Computed values

According to r2SCAN+rVV10, a short-circuited Pt(001)/PbTiO₃(001)/Pt(001) capacitor with a tetragonal P4mm film (21 cation planes thick, ending in PbO, fcc Pt strained to fit the film, abrupt single-domain model, planes counted from the interface that the polarization points away from) (remark: not checked against measurements) has an out-of-plane polar cation–anion displacement in cation layer 19 of 0.46 Å, an out-of-plane polar cation–anion displacement in cation layer 20 of 0.33 Å and an out-of-plane polar cation–anion displacement in cation layer 21 of 0.48 Å. At the r2SCAN+rVV10 level, a short-circuited SrRuO₃/BaTiO₃/SrRuO₃ (001) capacitor with a tetragonal P4mm film and RuO₂-terminated electrodes (21 cation planes thick, ending in BaO, cubic perovskite SrRuO3 strained to fit the film, abrupt single-domain model, planes counted from the interface that the polarization points away from) (remark: not checked against measurements) shows an out-of-plane polar cation–anion displacement in cation layer 19 of 0.08 Å, an out-of-plane polar cation–anion displacement in cation layer 20 of 0.09 Å and an out-of-plane polar cation–anion displacement in cation layer 21 of 0.11 Å.